Calculated properties

Task: estimate the PBEsol result for a neutral S vacancy (site 2 of 3) in Zn4S3Se in P3m1 (32-atom cell).
Answer: mean outward shift of the defect site's first shell of neighbours -0.201 Å and largest shift of a host atom 0.676 Å

Q: What does PBE give for neutral V_O (next to 1 Ir and 2 Mo) in Mo2RuIrO8 in Cmmm, orthorhombic (cell size N_atoms = 24)?
A: The mean outward shift of the defect site's first shell of neighbours is -0.390 Å and the largest shift of a host atom is 0.545 Å.

Task: estimate the r2SCAN result for neutral V_O in antiperovskite Na3OCl (cell size N_atoms = 40).
Answer: mean outward shift of the defect site's first shell of neighbours 0.056 Å and largest shift of a host atom 0.056 Å

Q: What does PBEsol give for a neutral O vacancy (site 2 of 3) in Sn3GeO8 in Cmmm (24-atom cell)?
A: The mean outward shift of the defect site's first shell of neighbours is -0.070 Å and the largest shift of a host atom is 0.184 Å.

Task: estimate the PBEsol result for neutral V_As (site 6 of 6) in In2Ga3AlAs6 in Cm, monoclinic (cell size N_atoms = 36).
Answer: mean outward shift of the defect site's first shell of neighbours -0.179 Å and largest shift of a host atom 0.469 Å

Task: estimate the r2SCAN result for neutral V_Zr (site 1 of 4) in ordered Hf0.125Zr0.875N in C2/m, monoclinic (cell size N_atoms = 32).
Answer: mean outward shift of the defect site's first shell of neighbours 0.096 Å and largest shift of a host atom 0.142 Å

Task: estimate the PBE+D3(BJ) result for a neutral Pt vacancy (next to 6 Se) in Pt3SSe3Te2 in P3m1 (36-atom cell).
Answer: mean outward shift of the defect site's first shell of neighbours 0.130 Å and largest shift of a host atom 0.184 Å

Q: What does PBE+D3(BJ) give for a neutral Te vacancy in trigonal Te in P3121 (27-atom cell)?
A: The mean outward shift of the defect site's first shell of neighbours is -0.220 Å and the largest shift of a host atom is 0.230 Å.

Q: What does r2SCAN give for neutral V_I in CsCl-type thallium(I) iodide in Pm-3m, cubic (cell size N_atoms = 32)?
A: The mean outward shift of the defect site's first shell of neighbours is 0.149 Å and the largest shift of a host atom is 0.176 Å.

Q: What does PBEsol give for neutral V_Ta in ZrTa4C5 in I4/m, tetragonal (cell size N_atoms = 30)?
A: The mean outward shift of the defect site's first shell of neighbours is 0.068 Å and the largest shift of a host atom is 0.114 Å.

Task: estimate the LDA result for a neutral Se-on-Ge antisite (next to 6 Te) in SnGe2SeTe2 in P3m1 (24-atom cell).
Answer: mean outward shift of the defect site's first shell of neighbours 0.049 Å and largest shift of a host atom 0.182 Å

Task: estimate the r2SCAN result for neutral V_O (next to 2 Al and 1 Ge) in Ga2Al2GeO8 in C2/m, monoclinic (cell size N_atoms = 39).
Answer: mean outward shift of the defect site's first shell of neighbours 0.019 Å and largest shift of a host atom 0.218 Å